Calculated properties

When potassium zinc oxide (K$_{2}$Zn$_{3}$O$_{4}$) in C2/c is calculated with DFT (LDA), the calculated widest gap near the Fermi level is 1.531 eV and the calculated gap between filled and empty levels is 1.531 eV. When magnesium cadmium zinc oxide (Mg$_{3}$CdZn$_{4}$O$_{8}$) in C2 is calculated with SevenNet-0 (machine-learned potential), the energy of formation is -1.83 eV/atom.